Calculated properties

InGaZnO4 (R3m) ((10-10) plane strained biaxially by +0.5%) was studied in mBJ, where its conduction-band effective mass equals 0.33 m₀. In experiments on unstrained InGaZnO4 (amorphous), the electron mass is 0.34 m_e.
Within r2SCAN meta-GGA, LaOH (F-43m) (remark: doubtful) is found to have a hole eff. mass (directional harmonic avg.) of 1.425 m₀.
TlCuO2 (P63/mmc) (+3% biaxial strain in the (0001) plane, other dimensions held) was studied in r2SCAN meta-GGA (remark: doubtful: the average over energy may be far from the value at the Fermi level itself, and can even change the other way), where its DOS within ~0.2 eV of EF equals 0.678 states/eV per atom.
Within EAM (force field), TiTa2Mo (P42/mmc) is found to have a polycrystalline transverse sound velocity of 2.331 km/s and a Debye temperature ΘD from the average sound velocity of 301.2 K.
Within PET-OMat-S (machine-learned potential), V2W2C3 (C2/m) is found to have a mean atomic volume of 10.7 Å3/atom.
ZrPt2Se6 (C2/m) (+1.2% biaxial strain in the (001) plane) was studied in rev-vdW-DF2, where its mean atomic volume equals 22.7 Å3/atom.
Within SevenNet-l3i5 (machine-learned potential), CdZn3GeO6 (R3m) is found to have a mean atomic volume of 12.5 Å3/atom.
Within rev-vdW-DF2, Mo3WTe2S2Se4 (Pm) is found to have an E_f of -0.60 eV atom⁻¹.
Within r2SCAN meta-GGA, Sr2CdZnO2Se2 (P3m1) is found to have an elastic stiffness coefficient c13 of 39.90 GPa, an elastic stiffness coefficient c33 of 82.45 GPa, an elastic stiffness coefficient c44 of 28.29 GPa, an isotropic Poisson ratio (VRH) of 0.300, a vL (polycrystal) of 4.330 km/s and a polycrystalline transverse sound velocity of 2.313 km/s.
Within DFT (PBEsol), SrMg2O3 (Immm) is found to have an E_f of -2.73 eV atom⁻¹.
Ru2Ir9Co (P4/mmm) (+2.4% biaxial strain in the (001) plane) was studied in DFT (PBEsol), where its mean atomic volume equals 14.0 Å3/atom.
Within SCAN, Os2Co3Ge (P-3m1) (remark: doubtful) is found to have a mean atomic volume of 12.2 Å3/atom.